DFT results

According to r2SCAN, WRu3Cu2 (space group P4/mmm) has a computed band-gap energy of 0.0 eV.